Calculated properties

compound & symmetry & functional & result \\
\hline
K$_2$MnCl$_2$F$_2$ & I4/mmm & r²SCAN+U & electron occupation of the 3p subshell per potassium atom 6.0; normalized first moment of the occupied K 3p projected density of states about the VBM -11.91 eV; electron occupation of the 3d subshell per manganese atom 5.2; normalized first moment of the occupied Mn 3d projected density of states about the VBM -2.02 eV; electron occupation of the 3p subshell per chlorine atom 5.7; normalized first moment of the occupied Cl 3p projected density of states about the VBM -1.88 eV \\
MgCo5MnO12 & P1 & r²SCAN+U+rVV10 & electron occupation of the 3d subshell per cobalt atom 7.0; normalized first moment of the occupied Co 3d projected density of states about the VBM -2.89 eV; electron occupation of the 3d subshell per manganese atom 4.8; normalized first moment of the occupied Mn 3d projected density of states about the VBM -3.98 eV; electron occupation of the 2p subshell per oxygen atom 4.9; normalized first moment of the occupied O 2p projected density of states about the VBM -3.20 eV \\
Mn$_4$Co$_8$Ga$_3$Si & R$\bar{3}$m & r2SCAN & electron occupation of the 4p subshell per gallium atom 2.7; centroid of the occupied Ga 4p PDOS (E$_F$ = 0) -3.74 eV; electron occupation of the 3p subshell per silicon atom 3.2; centroid of the occupied Si 3p PDOS (E$_F$ = 0) -4.53 eV \\
RhNbO$_4$ & C2/m & r2SCAN & electron occupation of the 4d subshell per rhodium atom 7.2; normalized first moment of the occupied Rh 4d projected density of states about the VBM -2.57 eV; electron occupation of the 4d subshell per niobium atom 2.6; normalized first moment of the occupied Nb 4d projected density of states about the VBM -5.15 eV; electron occupation of the 2p subshell per oxygen atom 4.8; normalized first moment of the occupied O 2p projected density of states about the VBM -4.44 eV \\
filled skutterudite CeOs$_4$P$_{12}$ & - & r2SCAN & electron occupation of the 5d subshell per cerium atom 2.2; normalized first moment of the occupied Ce 5d projected density of states about the VBM -4.33 eV; electron occupation of the 4f subshell per cerium atom 1.2; normalized first moment of the occupied Ce 4f projected density of states about the VBM -0.95 eV; electron occupation of the 5d subshell per osmium atom 7.1; normalized first moment of the occupied Os 5d projected density of states about the VBM -2.75 eV \\
La$_2$PtCu$_3$ & Fmmm & r2SCAN & electron occupation of the 5d subshell per lanthanum atom 2.2; centroid of the occupied La 5d PDOS (E$_F$ = 0) -2.55 eV; electron occupation of the 4f subshell per lanthanum atom 0.2; centroid of the occupied La 4f PDOS (E$_F$ = 0) -2.23 eV; electron occupation of the 5d subshell per platinum atom 9.1; centroid of the occupied Pt 5d PDOS (E$_F$ = 0) -3.37 eV \\
FeInIrO$_6$ & P$\bar{3}$1c & r²SCAN+U & electron occupation of the 5d subshell per iridium atom 6.1; normalized first moment of the occupied Ir 5d projected density of states about the VBM -4.98 eV; electron occupation of the 2p subshell per oxygen atom 4.9; normalized first moment of the occupied O 2p projected density of states about the VBM -3.25 eV \\
Tb$_3$Os & Pnma & r2SCAN & electron occupation of the 5d subshell per terbium atom 2.1; centroid of the occupied Tb 5d PDOS (E$_F$ = 0) -1.80 eV; electron occupation of the 5d subshell per osmium atom 7.2; centroid of the occupied Os 5d PDOS (E$_F$ = 0) -2.14 eV \\
ordered Hf$_{1.5}$Zr$_{1.5}$In & Pmmm & r2SCAN & electron occupation of the 5p subshell per indium atom 2.5; centroid of the occupied In 5p PDOS (E$_F$ = 0) -2.53 eV \\
LaZrSb & I4/mmm & r²SCAN+rVV10 & electron occupation of the 5d subshell per lanthanum atom 2.3; centroid of the occupied La 5d PDOS (E$_F$ = 0) -1.93 eV; electron occupation of the 4f subshell per lanthanum atom 0.1; centroid of the occupied La 4f PDOS (E$_F$ = 0) -1.69 eV; electron occupation of the 4d subshell per zirconium atom 3.1; centroid of the occupied Zr 4d PDOS (E$_F$ = 0) -1.43 eV \\
CoPt$_9$Ga$_2$ & P4/mmm & r2SCAN & electron occupation of the 3d subshell per cobalt atom 7.5; centroid of the occupied Co 3d PDOS (E$_F$ = 0) -3.04 eV; electron occupation of the 5d subshell per platinum atom 8.9; centroid of the occupied Pt 5d PDOS (E$_F$ = 0) -3.53 eV; electron occupation of the 4s subshell per gallium atom 1.3; centroid of the occupied Ga 4s PDOS (E$_F$ = 0) -6.94 eV \\
TaNbIrPt & Pmmm & r2SCAN & electron occupation of the 5d subshell per tantalum atom 3.9; centroid of the occupied Ta 5d PDOS (E$_F$ = 0) -2.73 eV; electron occupation of the 4d subshell per niobium atom 4.3; centroid of the occupied Nb 4d PDOS (E$_F$ = 0) -2.67 eV; electron occupation of the 5d subshell per iridium atom 7.9; centroid of the occupied Ir 5d PDOS (E$_F$ = 0) -3.28 eV \\